{"compound": "NiIn6", "space_group": "P4/mmm", "method": "PBEsol+DMFT", "largest screened d-shell local moment in the paramagnetic phase [μB]": 0.071, "max. instantaneous d moment [μB]": 0.952, "quasiparticle mass enhancement": 1.089}
{"compound": "Fe5Co2Pt2Ni(110) surface", "space_group": "P4mm", "system": "film thickness 7.6 Å", "method": "r2SCAN+rVV10", "remark": "doubtful", "degree of spin polarisation around EF [%]": -57.63}
{"compound": "ScHfZn2", "space_group": "P4/mmm", "method": "MS1", "density of states within about 0.2 eV of the Fermi energy [states/eV per atom]": 0.748, "average band velocity magnitude at EF [10⁵ m/s]": 2.946}
{"compound": "La5P4As(100) surface", "space_group": "Immm", "system": "film thickness 8.5 Å", "method": "hybrid DFT (HSE06)", "electron affinity χ [eV]": 3.01}
{"compound": "BaHfV2O8", "space_group": "P-3m1", "method": "MACE-MPA-0 (machine-learned potential)", "stiffness matrix element C44 [GPa]": 28.34, "Poisson's ratio (Hill)": 0.309}
{"compound": "CoPt3", "space_group": "Pm-3m", "system": "Al substitutional on Co, site fraction 1/8", "method": "BEEF-vdW", "remark": "doubtful: it includes the strain energy of another functional's geometry", "substitution energy [eV]": -2.29}
{"compound": "KNa2VO4", "space_group": "I-42m", "system": "Hg substituting for Na, 1 in 8", "method": "DFT (r2SCAN)", "substitution energy [eV]": 3.79}
{"compound": "rocksalt lead selenide", "space_group": "Fm-3m", "system": "Pd substitutional on Pb, site fraction 1/16", "method": "rev-vdW-DF2", "remark": "doubtful: it includes the strain energy of another functional's geometry", "substitution energy [eV]": 2.00}
{"compound": "MgZr3Ti2", "space_group": "P4/mmm", "system": "In substitutional on Mg, site fraction 1/4", "method": "hybrid DFT (HSE06)", "density of states within about 0.4 eV of the Fermi energy [states/eV per atom]": 0.799}
{"compound": "Sr2MgIn7", "space_group": "P-4m2", "system": "Sn substitutional on In (site 2 of 5), site fraction 1/28", "method": "r2SCAN+SOC", "density of states within about 0.4 eV of the Fermi energy [states/eV per atom]": 0.273}
{"compound": "SrZnBiF", "space_group": "P4/nmm", "system": "Si substitutional on Bi, site fraction 1/8", "method": "vdW-DF-cx", "theoretical highest occupied to lowest unoccupied eigenvalue gap [eV]": 0.000}
{"compound": "AuCu4Sn", "space_group": "F-43m", "system": "Ga substituting for Sn, 1 in 4", "method": "r2SCAN-L", "density of states within about 0.4 eV of the Fermi energy [states/eV per atom]": 0.370}
{"compound": "mercury(II) tellurite", "space_group": "P-1", "system": "Cd substitutional on Hg (5-fold site), site fraction 1/8", "method": "DFT (PBEsol)", "remark": "doubtful: the cell isn't fully relaxed", "substitution energy [eV]": -1.67}
{"compound": "CaIn3Bi2(100) surface", "space_group": "C2/c", "system": "film thickness 10.6 Å", "method": "DFT (PBEsol)", "remark": "doubtful", "density of states within about 0.2 eV of the Fermi energy [states/eV per atom]": 0.455}
{"compound": "Sr6In2NF", "space_group": "Fm-3m", "system": "Sn substituting for In, 1 in 8", "method": "DFT (PBEsol)", "substitution energy [eV]": -1.09}
{"compound": "CsBiSTe(11-20) surface", "space_group": "R3m", "system": "film thickness 8.7 Å", "method": "HLE17", "electron affinity χ [eV]": 2.92}
{"compound": "Be2SbN3", "space_group": "Cmc21", "method": "DFT (r2SCAN)", "bulk modulus K [GPa]": 174}
{"compound": "In2GaBAs4", "space_group": "Pm", "method": "r2SCAN-L", "theoretical highest occupied to lowest unoccupied eigenvalue gap [eV]": 0.000}
{"compound": "Cu4GaP10", "space_group": "R3m", "system": "neutral Cu vacancy (4-fold site), 30-atom cell", "method": "DFT (PBEsol)", "density of states within about 0.4 eV of the Fermi energy [states/eV per atom]": 0.410}
{"compound": "CrCdO6I", "space_group": "P312", "system": "neutral O vacancy, 27-atom cell", "method": "r2SCAN+rVV10", "remark": "not the ground state", "cell spin magnetic moment [μB]": 9, "maximum site-projected spin moment [μB]": 2.460}
{"compound": "CsCl-type VRu", "system": "Hf substitutional on vanadium, site fraction 1/16", "method": "DFT (r2SCAN)", "density of states within about 0.4 eV of the Fermi energy [states/eV per atom]": 1.467}
{"compound": "Sn2PtSe6", "space_group": "P-31m", "method": "rev-vdW-DF2", "stiffness matrix element C33 [GPa]": 23.95, "stiffness matrix element C44 [GPa]": 7.91, "Poisson's ratio (Hill)": 0.263}
{"compound": "ferropseudobrookite (iron dititanate)", "system": "(001)-oriented surface, film thickness 15.0 Å", "method": "DFT (r2SCAN)", "ionization energy [eV]": 3.76}
{"compound": "RhTe6Br3", "space_group": "R-3c", "system": "S substitutional on Br, site fraction 1/12", "method": "r2SCAN+D3(BJ)", "a-axis length [angstrom]": 14.74, "c-axis length [angstrom]": 9.795, "mean dopant–neighbour distance over the 2 closest atoms [angstrom]": 2.496, "change in average atomic volume [%]": -0.788}
{"compound": "Fe4Ni3(11-20) surface", "space_group": "R3m", "system": "film thickness 3.7 Å", "method": "DFT (PBEsol)", "vacuum work function [eV]": 4.31}
{"compound": "TiAg4(100) surface", "space_group": "I4/m", "system": "film thickness 9.6 Å", "method": "HSEsol", "density of states within about 0.2 eV of the Fermi energy [states/eV per atom]": 0.490}
{"compound": "Pt2PdZn4", "space_group": "I4/mmm", "method": "DFT (r2SCAN)", "density of states within about 0.4 eV of the Fermi energy [states/eV per atom]": 0.262}
{"compound": "Ca2LaNbO6", "space_group": "C2/m", "method": "hybrid DFT (HSE06)", "mean atomic volume [Å3/atom]": 14.2}
{"compound": "AgCu2Al4(0001) surface", "space_group": "R-3m", "system": "film thickness 15.3 Å", "method": "DFT (PBEsol)", "γ_surf [J/m^2]": 0.87}
{"compound": "Ag2ZnSiTe4", "space_group": "I-42m", "system": "neutral Te monovacancy, 32-atom supercell", "method": "hybrid DFT (HSE06)", "theoretical width of the largest electronic gap close to EF [eV]": 0.814, "theoretical highest occupied to lowest unoccupied eigenvalue gap [eV]": 0.814}
{"compound": "SnGe", "space_group": "R3m", "system": "neutral Ge monovacancy (site 3 of 7), 42-atom supercell", "method": "hybrid DFT (HSE06)", "density of states within about 0.4 eV of the Fermi energy [states/eV per atom]": 0.161}
{"compound": "IrSF", "space_group": "P3m1", "system": "two-dimensional (2D) nanosheet, number of layers: 2", "method": "EV93", "remark": "doubtful", "ionization energy [eV]": 4.55}